First-principles data

## O interstitial near the amorphous HfO2/amorphous In3GaZn2O8 interface, 4.3 Å into the amorphous In3GaZn2O8 from interface 2, bonded to 2 In + 2 Zn at charge +2, bonded to 3 In + 1 Zn at charge -2
HSE results
remark: one site in one model; a metastable level; the glass itself may hold the carrier; includes a wider rearrangement of the stack; not converged with the cell's size; this method missed its lab check
(0/-1) charge transition level above the a-In3GaZn2O8 VBM: 1.81 eV
(0/-1) charge transition level below the CBM of amorphous In3GaZn2O8: 0.45 eV
(0/-1) charge transition level above the a-HfO2 VBM: 1.95 eV
(0/-1) charge transition level below the CBM of amorphous HfO2: 3.60 eV
(-1/-2) charge transition level above the a-In3GaZn2O8 VBM: 0.87 eV
(-1/-2) charge transition level below the CBM of amorphous In3GaZn2O8: 1.39 eV

## cubic GaP, hafnium incorporated on the gallium sublattice, in its lowest form at each charge
HSE results
remark: not checked against measurements
(+1/0) charge transition level above the VBM at -1.5% hydrostatic volume change: 1.537 eV
(+1/0) charge transition level above the VBM at +1.5% hydrostatic volume change: 1.557 eV
Ev-referenced +1/0 charge-state transition energy at -2% biaxial strain in the (001) plane, most favourable orientation: 1.376 eV
Ev-referenced +1/0 charge-state transition energy at +2% biaxial strain in the (001) plane, most favourable orientation: 1.357 eV
defect level E(+1/0) − Ev in the most stable orientation, uniaxially stressed along [110] to -1% strain: 1.466 eV
defect level E(+1/0) − Ev in the most stable orientation, uniaxially stressed along [110] to +1% strain: 1.504 eV

## wurtzite ZnO, magnesium incorporated on the zinc sublattice paired with interstitial lithium, charge +1, Cs symmetry, local vibrational mode: the 3rd highest of 5, in a phonon gap
r²SCAN results
fractional contribution of the defect's magnesium atom to the kinetic energy of the mode: 0.39
kinetic energy distribution (KED) fraction for the more strongly contributing of 2 O atoms located 1.96 Å from the defect Mg: 0.10
squared amplitude of the normalized mass-weighted eigenvector on a nearby Zn atom (larger value of 2 such atoms): 0.09
kinetic energy distribution (KED) fraction for the more weakly contributing of 2 O atoms located 1.96 Å from the defect Mg: 0.08
fractional contribution of a nearby zinc atom to the kinetic energy of the mode (lesser of 2 such contributions): 0.07
inclination to the c axis of the motion of the magnesium atom in the defect: 86 °

## amorphous In-Ga-O with In:Ga = 2:1, Ga atom (bonded to 4 O at 1.84 to 1.89 Å), defect-free, quenched sample 3
HSE06 on r²SCAN geometries results
remark: such values missed their lab check; a learned potential made the glass
C_Q (e²qQ/h) of ⁷¹Ga: -10.5 MHz